Simulation summary

| formula | space group | system | method | remark | result |
|---|---|---|---|---|---|
| a-InGaZnO (In:Ga:Zn = 1:1:4) | - | O atom (bonded to 1 In and 3 Zn; 2.99 Å from the defect) at an O vacancy (charge 0; the missing O was bonded to 4 Zn; nearest metals Zn at 1.5 Å, Zn at 1.8 Å, Zn at 1.9 Å, Zn at 3.2 Å and Zn at 3.3 Å) | r2SCAN | such values missed their lab check; a learned potential made the glass | C_Q(¹⁷O) 4.00 MHz; electric field gradient asymmetry parameter 0.32 |
| MFM capacitor at V = 0 (film: Pca21 ZrO$_{2}$ (111), both electrodes: MoN (0001) with Mo termination) | - | 6 cation planes thick, NiAs-type MoN strained to fit the film, abrupt single-domain model, polarization counted from cubic fluorite | RPBE on r2SCAN+rVV10 geometries | the same calculation in r2SCAN+rVV10 missed its lab check; includes any change in the interface's bonding | change in electron barrier height on polarisation reversal (pointing away from the electrode minus towards it) 0.19 eV |
| low-density a-InGaZnO$_{4}$ model with ρ = 5.24 g·cm⁻³ | - | In atom (with a share of the trapped electrons; neighbours O at 2.07, 2.11 and 2.12 Å; nearest metal In at 2.77 Å; 1.46 Å from the defect) at an O vacancy (charge 0; the missing O was bonded to 3 In and 1 Zn; nearest metals In at 1.5 Å, In at 2.0 Å, Zn at 2.8 Å, In at 2.8 Å and In at 3.3 Å) | r2SCAN | not checked against measurements; a learned potential made the glass; with the core hole its sign may differ | initial-state In 1s core-level binding energy shift relative to the In average in the defect-free film 0.20 eV; initial-state chemical shift of the In 1s XPS binding energy from the same atom's defect-free value 0.19 eV |
| tetragonal dititanium nitride | P4$_{2}$/mnm | F trapped at a vacancy of N, F next to 6 Ti, including the vacancy's formation, F taken from F2 gas, removed N referred to the pure element | r2SCAN+rVV10 on rescaled r2SCAN geometries | not checked against measurements | dissolution energy neglecting zero-point vibrations 0.96 eV; zero-point-corrected dissolution energy (zero-point term from r²SCAN) 1.00 eV |
| a-In-Ga-O (cation ratio In:Ga = 1:1) | - | O atom (bonded to 1 In and 2 Ga; to 2 In and 1 Ga without the defect; 3.49 Å from the defect) at interstitial H (charge -1; as H on metal; nearest metals Ga at 1.5 Å, In at 1.9 Å, In at 3.1 Å, Ga at 3.2 Å and Ga at 3.2 Å) | r2SCAN | such values missed their lab check; a learned potential made the glass; usually not the lowest form at this charge | C_Q(¹⁷O) 5.18 MHz; electric field gradient asymmetry parameter 0.15 |
| Mo-site Pd in free-standing 2H-MoTe$_{2}$ single layer | - | - | r2SCAN+rVV10 | a lower bound, as the guest's own compounds aren't counted; not checked against measurements | formation energy of the neutral defect, Mo-rich, relative to face-centred cubic Pd 2.09 eV; formation energy of the neutral defect, Te-rich, relative to face-centred cubic Pd 1.43 eV |
| hexagonal rhenium | P6$_{3}$/mmc | H$_{i}$ migration, no tunneling, in the slowest direction, within the (001) plane | RPBE + harmonic transition-state theory on rescaled r2SCAN geometries and vibrations | the same calculation in r2SCAN missed its lab check on activation energies | log10 of the diffusion coefficient in m²/s at 100 °C -16.5; log10 of the diffusion coefficient in m²/s at 400 °C -11.8; log10 of the diffusion coefficient in m²/s at 800 °C -9.7; apparent activation energy of the diffusion coefficient at 400 °C 0.76 eV; log10 D$_{0}$ (D$_{0}$ in m²/s, T = 400 °C) -6.1 |
| clean molybdenum (110) surface | - | reaction Mo(PhEt)2 → Mo(PhEt)* + PhEt* (Mo(PhEt)2 = bis(ethylbenzene)molybdenum) at a full inhibitor layer of bis(dimethylamino)dimethylsilane (bound by SiMe2(NMe2)2 → SiC6H17N2* + ½ H2; 2.0 per nm²), 1.54 nm² cell | rev-vdW-DF2//r2SCAN+rVV10 | not checked against measurements; a higher saddle may lie on the way; from a constrained structure, not a true saddle; the inhibitors move aside, over an unknown barrier | energy barrier with respect to the adsorbed state 3.96 eV |
| reaction of H$_{3}$O⁺(aq) with the SiO$_{2}$ model cluster Si(OSiH$_{3}$)(OH)F-OSiH$_{3}$ that hydrolyzes the Si–O bond | - | 3 further explicit waters, etchant at 1 mol/L, associative path | ωB97M-V/SMD//B3LYP-D4 | this method missed its lab check; probably too high, as the hydronium must stay beside the bond | E$_{el}$(reactant complex) − E$_{el}$(separated reactants) -31.1 kJ mol⁻¹; ΔE$_{elec}$ of TS1 (Si-O formation) vs. separated reactants -9.6 kJ mol⁻¹; electronic energy of the first intermediate (adduct) relative to the separated reactants -18.9 kJ mol⁻¹; second-step (2 H transfers) transition-state electronic energy relative to the reactants at infinite separation 9.2 kJ mol⁻¹; electronic energy of the second reaction intermediate (adduct) measured from the reactants at infinite separation -1.5 kJ mol⁻¹; electronic energy of TS3 (Si-O bond cleavage) relative to the separated reactants 0.5 kJ mol⁻¹ |
| single Pt atom on a pristine 2D GaSe sheet, one monolayer thick and freestanding | - | - | RPBE on r2SCAN+rVV10 geometries | not checked against measurements; a trap on the path costs more to leave | activation energy for penetration of the sheet from the site where it lands 0.49 eV |
| substitutional nitrogen impurity (N_O) in amorphous In-Ga-Zn-O of composition In:Ga:Zn = 2:1:3 | - | at an O site originally bonded to Zn at 1.98 Å, Zn at 2.08 Å, In at 2.17 Å, In at 2.22 Å, Fermi level at the conduction band minimum, against ½N2 and ½O2 | DD-PBE0 | a learned potential made the glass; not checked against measurements, and a related check on crystals missed; a single hole may be bound too weakly; one site in one model | formation energy of the defect in the 0 charge state 4.89 eV |
| the second intermediate in the aqueous cleavage of the Ge-Si bond of Ge(SiH3)(OH)2-SiH3 (a cluster model of SiGe) by F⁻ with NH4⁺ | - | 3 further explicit waters, etchant at 1 mol/L, its parts already together, associative path; at this point: with the bond broken and a new group on the center | ωB97M-V/SMD//B3LYP-D4 | - | IAO-derived charge of the germanium center 1.36 e; IAO partial charge of the leaving silicon atom -0.27 e; new-bond Ge–F Wiberg index 0.59 |
| β-Si3N4 | P63/m | interstitial Ta, charge -2, spin 1/2, about C1 symmetry, nucleus: Ta with 5 N at 2.39 to 2.69 Å and 3 Si at 2.46 to 2.70 Å, part of the defect and with the most spin | HSE06 | a lower, rearranged state exists | Voronoi atomic spin population ρ 0.787 electrons; spin-up minus spin-down s occupation in the atom's PAW sphere 0.275 electrons; net p-electron spin within the atom's projector augmented-wave sphere -0.002 electrons; d-projected spin magnetization within the atom's PAW sphere 0.569 electrons |
| bare amorphous Al2O3 | - | reaction Al* + BBr3(g) → [1 B in Al's place]* + AlBr3(g) at a top Al atom (originally bonded to 3 O), 1.11 nm² cell | ωB97M-V//r2SCAN+rVV10 | not checked against measurements; one patch of a glass that a learned potential made | conversion energy ΔE$_{conv}$ -1.80 eV |
| amorphous HfO$_{2}$ with 6.7×10¹⁴ OH/cm² | - | reaction Ru(C6H6)(chd) → Ru(C6H6)* + chd (Ru(C6H6)(chd) = (benzene)(1,3-cyclohexadiene)ruthenium), 1.19 nm² cell, gas at 10 Pa | transition-state theory on r2SCAN+rVV10 | this method missed its lab check on sticking probabilities; a higher saddle may lie on the way; a lower path may exist; a structure isn't fully relaxed; crowded by its periodic images; one patch of a glass that a learned potential made; the saddle covers only part of the step; the saddle may be that of another motion; with estimated vibrations | log10 of the forward prefactor in s⁻¹ at 250 °C, with the adsorbed state as the initial state 11.5; log k (base 10, k in s⁻¹) for the surface reaction from the adsorbed state at 250 °C -15.7 |
| bare anatase TiO$_{2}$(001) surface | - | etch step *TiF + HF(g) → *TiF-F + H (on 1 OH) (HF splitting its H-F bond; once the site has reacted with 1 HF), 1.28 nm² cell | RPBE//r2SCAN+rVV10 | not checked against measurements; a barrierless path may exist; a lower path may exist | reaction barrier with respect to the adsorbed reactant 0.88 eV; saddle-point energy relative to the separated reactants 0.66 eV; activation barrier in the reverse direction 0.84 eV |